Simulation summary

Fe9Se7S (space group F-43m) by DFT (PBEsol) (remark: doubtful) => volume 15.7 Å³ per atom
Cs2Ca2AsSb (space group P4mm) by r2SCAN meta-GGA => volume 40.5 Å³ per atom
intermetallic BaAu (space group Pnma), (1 0 0) face, 8.3-Å-thick slab by r2SCAN meta-GGA => surface energy 0.59 J/m²
Hf2CBi (space group P63/mmc), (11-20) face, 3.4-Å-thick slab by HSE06 hybrid DFT => work function 4.30 eV
intermetallic MnCo5Ga6 (space group Immm) by r2SCAN+rVV10 (remark: doubtful: it includes the strain energy of another functional's geometry) => energy of formation -0.19 eV per atom
Al3AsSb2 (space group I-4m2), (1 0 0) face, 10.6-Å-thick slab by r2SCAN meta-GGA => ionization potential 5.11 eV
Cu4CoSn2S7 (copper cobalt tin sulfide) (space group C2) by r2SCAN meta-GGA (remark: not the ground state; doubtful: the gap is so narrow that the bands may be inverted) => mean electron mass 0.07 electron masses
L12 TiPt3 by MS-PBEl => density of states within about 0.4 eV of the Fermi level 0.606 states/eV per atom
intermetallic Ag7Cu (space group Cmmm) by DFT (PBEsol) => lowest optical phonon at the zone centre (negative if imaginary) 63.40 cm⁻¹
Ca2ZrSnN4 (calcium zirconium tin nitride) (space group P2/m), neutral Ca interstitial (Ca(i)), supercell of 32 atoms by r2SCAN meta-GGA => largest shift of a host atom 0.613 Å
SrAgTeF (space group P4/nmm), Sb substituting for Te (Sb(Te)), 1 of 8 replaced by r2SCAN meta-GGA => substitution energy 1.44 eV
intermetallic YAu4Sn (space group P4/mmm) by LDA (VWN) => density of states within about 0.4 eV of the Fermi level 0.359 states/eV per atom
Te (space group Pm-3m), Sb substitutional (Sb(Te)), 1 of 64 replaced by HSE06 hybrid DFT (remark: doubtful: it includes the strain energy of another functional's geometry) => substitution energy -0.05 eV
MgLaIrGe2 (magnesium lanthanum iridium germanide) (space group I-4m2), (1 0 0) face, 8.3-Å-thick slab by optB86b-vdW => density of states within about 0.2 eV of the Fermi level 0.648 states/eV per atom
VRuCoSi3 (vanadium ruthenium cobalt silicide) (space group R3m), neutral Co vacancy (Vac(Co)), supercell of 24 atoms by DFT (PBEsol) => density of states within about 0.4 eV of the Fermi level 0.597 states/eV per atom
Li8SnGeO8 (space group Amm2) by MACE-MPA-0 (machine-learned potential) => volume 10.6 Å³ per atom
ordered Mg0.4Cd0.6S (space group Imm2) by HSE06 hybrid DFT => calculated widest gap near the Fermi level 2.745 eV, calculated gap between filled and empty levels 2.745 eV
Cr2InCl6 (chromium indium chloride) (space group P-31m), (10-11) face, 12.7-Å-thick slab by HSE06 hybrid DFT (remark: doubtful) => ionization potential 5.59 eV
ordered Hf0.4Zr0.6C (space group C2/m), (1 0 0) face, 9.5-Å-thick slab by SevenNet-0 (machine-learned potential) => surface energy 3.46 J/m²
Ba2ZrMnO6 (barium zirconium manganese oxide) (space group Fm-3m) by LDA+U (remark: not the ground state) => calculated band gap 1.65 eV
InGa3P3As (space group Pm) by DFT (PBEsol) => transverse speed of sound in a polycrystal 3.053 km/s, elastic Debye temperature 360.8 K
δ-Cr, Mg substitutional (Mg(Cr)) (14-fold site), 1 of 32 replaced by HSE06 hybrid DFT => substitution energy 2.83 eV
MgZrTiO5 (magnesium zirconium titanium oxide) (space group Cmc21), Sb substituting for Ti (Sb(Ti)), 1 of 6 replaced by DFT-LDA => calculated widest gap near the Fermi level 2.492 eV, calculated gap between filled and empty levels 0.105 eV
Pt2GaSi (platinum gallium silicide) (space group P21/m), neutral Ga on the Si site (Ga(Si)), supercell of 32 atoms by r2SCAN+SOC => density of states within about 0.4 eV of the Fermi level 0.223 states/eV per atom
ZrP2O6F2, Cl substituting for F (Cl(F)) in a sheet, 1 of 6 replaced by r2SCAN meta-GGA (remark: doubtful) => ionization potential 8.15 eV
intermetallic Sc3NiCu2 (space group Cmmm), (0 1 0) face, 13.4-Å-thick slab by mBEEF => density of states within about 0.2 eV of the Fermi level 0.797 states/eV per atom
Zr2NiS4 (space group Cm), neutral Ni-on-S antisite (site 2 of 4), 35-atom cell by PBE0-1/3 => calculated widest gap near the Fermi level 2.101 eV, calculated gap between filled and empty levels 2.101 eV
intermetallic Au2CuSn3 (space group P6322), (11-20) face, 3.7-Å-thick slab by HSE06 hybrid DFT => calculated band gap 0.00 eV
intermetallic BaIrCu (space group C2/m), Sr substituting for Ba (Sr(Ba)), 1 of 12 replaced by r2SCAN meta-GGA => lattice constant a 11.71 Å, lattice constant b 4.442 Å, lattice constant c 6.137 Å, mean distance from the doped site to its 11 nearest neighbours 3.370 Å, change in volume per atom -0.655 %
In2Ga2N3As (space group P3m1), (11-20) face, 8.9-Å-thick slab by DFT (PBEsol) => ionization potential 4.71 eV
intermetallic TaRuAu (space group I4mm), (1 0 0) face, 13.2-Å-thick slab by r2SCAN meta-GGA => work function 4.03 eV
Ga6P2As3Sb (space group Pmm2), neutral As vacancy (site 2 of 2), 24-atom cell, from the pure elements by r2SCAN+SOC (remark: doubtful: it includes the strain energy of another functional's geometry) => defect formation energy 3.37 eV